{"formula": "Cd3AsI3", "sg": "Pm", "xc": "r²SCAN+rVV10", "electron band mass [m₀]": 0.17}
{"formula": "Cr4OF11", "sg": "P1", "xc": "r²SCAN+U", "electron band mass [m₀]": 46.00}
{"formula": "CsTaBr6", "sg": "F-43m", "xc": "r²SCAN+rVV10", "electron band mass [m₀]": 1.60}
{"formula": "Na3Fe2PdO6", "sg": "C2/m", "xc": "r²SCAN+U", "electron band mass [m₀]": 18.00}
{"formula": "LiBaLaTeO6", "sg": "F-43m", "xc": "DFT (r2SCAN)", "electron band mass [m₀]": 32.00}
{"formula": "C6H10Ba2O12S2", "sg": "P2_1/m", "xc": "r²SCAN+rVV10", "electron band mass [m₀]": 5.10}
{"formula": "Sr2CrO5", "sg": "C2/m", "xc": "DFT (r2SCAN)", "electron band mass [m₀]": 11.00}
{"formula": "ZnInGaTeS3", "sg": "P1", "xc": "r²SCAN+rVV10", "electron band mass [m₀]": 0.23}
{"formula": "C20H30Cl2O2P2Pt", "sg": "P-1", "xc": "r²SCAN+rVV10", "electron band mass [m₀]": 4.20}
{"formula": "NaPbMoF6", "sg": "P-31c", "xc": "r²SCAN+U", "electron band mass [m₀]": 0.96}
{"formula": "Cs2Y2ZrSe6", "sg": "C2/m", "xc": "r²SCAN+rVV10", "electron band mass [m₀]": 0.73}
{"formula": "ordered Cs0.75K0.25I", "sg": "Cmmm", "xc": "r²SCAN+rVV10", "electron band mass [m₀]": 0.36}